DFT results

ωB97M-V/SMD//B3LYP-D4 with 12 explicit outer waters gives the reaction [Zn(OH)(H2O)5]⁺ ⇌ [Zn(OH)2(H2O)3] + H2O + H⁺ in aqueous solution (remark: this method missed its lab check; the method's mean absolute error on like measurements is 1.6 log units) a −log K_a at 25 °C of 9.4 and a standard Gibbs free energy change for the reaction at 25 °C of 53.7 kJ mol⁻¹. PBEsol on HSE06 geometries predicts that P on Ge's site next to a vacancy of Si in zinc-blende SiGe (F-43m) (an ordered alloy, charge -2, spin 1/2, about Cs symmetry, nucleus: Ge with 3 Si at 2.42 to 2.47 Å, with the most spin, mean of 2 alike) has a spin density integrated over the atom's Voronoi cell of 0.146 electrons. PBEsol ΔSCF on r2SCAN+rVV10 geometries predicts that a Si atom (in Cl3Si; bonded to 3 Cl, and to O of the surface) of reacted SiHCl3 (split into Cl3Si (on O) and H (on Si)) on dried amorphous SiO2 surface with strained, exposed Si and a free OH density of 1.4 nm⁻² (adsorbate coverage of 0.69 per nm²) (remark: not checked against measurements; one small patch, and a learned potential made the glass; the surface is metastable, as it has a lower form; other products may be lower) has a Si 2p3/2 core-level shift relative to Si bonded to H and 3 Cl in gas-phase SiHCl3 of -0.29 eV. HISS gives an N dangling bond (backed by three Ga) with added H near the interface of SiO2 on the polar faces of GaN (1.0 Å into the GaN from interface 2, the N face, (000-1), of GaN against SiO2) (remark: one site in one model; a lower structure may be missing; not checked against measurements) a H binding energy at fixed charge state q = 0 (free-atom reference, positive = bound) of 4.95 eV, an energy cost of removing the bound H as a free atom with the Fermi energy at the valence band edge E_v of GaN of 4.95 eV, a binding energy relative to an isolated H atom with the Fermi level at midgap of GaN (positive = bound) of 4.95 eV and a binding energy with respect to free atomic hydrogen for a Fermi level at the GaN conduction-band edge (positive means favourable) of 2.99 eV. DFT (PBEsol) gives Sn:HfO2, tetragonal P42/nmc, 6.25% cation-site substitution with 1.56% O-site vacancies that are not charge-compensated (unstressed, disorder represented by a single Hf30Sn2O63 quasirandom cell) (remark: the same calculation in r2SCAN+rVV10 missed its lab check; the tetragonal cell is distorted, and is tetragonal only on average) a total energy relative to the ferroelectric orthorhombic phase (Pca21) of 46.4 meV per formula unit. LAK ΔSCF on r2SCAN geometries predicts that an O atom (bonded to 4 Hf at 2.10 to 2.22 Å; 3.2 Å from the defect's centre; 4.3 Å into the monoclinic HfO2(010) from the electrode's outer plane) at interstitial O (1.5 Å into the monoclinic HfO2(010) from the electrode's outer plane) in a stack of metal-insulator-metal stack (monoclinic HfO2(010), W(110) electrodes, O excess of 5.6 atoms/nm²) (remark: atoms' shifts narrowly missed their lab check; one small model of the interface) has an O 1s BE shift vs. the same atom without the defect of 0.12 eV. transition-state theory on optB88-vdW//r2SCAN+rVV10 gives the reaction O-[C3H9Si]* + Hf(NMe2)4 → O-Hf(NMe2)3* + [C3H9Si]NMe2 (Hf(NMe2)4 = tetrakis(dimethylamido)hafnium) at a full inhibitor layer of (dimethylamino)trimethylsilane (bound by SiMe3(NMe2) + H* → SiC3H9* + C2H7N; 2.5 per nm²), less one molecule per cell, on amorphous HfO2 with 6.7 OH per nm² (1.19 nm² cell, gas at 10 Pa) (remark: not checked against measurements; from a constrained structure, not a true saddle; one patch of a glass that a learned potential made; other bonds change too; with estimated vibrations) a log10(r_net / s⁻¹) per site at 150 °C, competing reactions neglected of -12.6, a log10(r_net / s⁻¹) per site at 250 °C, competing reactions neglected of -11.6 and a log10(r_net / s⁻¹) per site at 350 °C, competing reactions neglected of -10.9. HSE06-D3//r2SCAN+rVV10 predicts that trisilylamine adsorbed on bare Si(100), with buckled dimers (p(2×2)) (coverage 0.85 per nm², reacted: split into Si3NH8 (on Si) and H (on Si), 1 Si-H bond opened) (remark: the same calculation in r2SCAN+rVV10 missed its lab check; other products may be lower) has an energy change on reactive adsorption of the gas-phase molecule (negative if exothermic) of -2.98 eV.